Calculations on HfF4 on an otherwise clean Co(0001) surface (adsorbed as the whole molecule, 1.19 per square nanometre) with r2SCAN+rVV10 yield a length of the shortest adsorbate-to-surface Hf-Co bond of 2.92 angstrom, a length of the shortest adsorbate-to-surface F-Co bond of 2.09 angstrom and a maximum adsorption-induced Hf–F bond length change of 0.127 angstrom.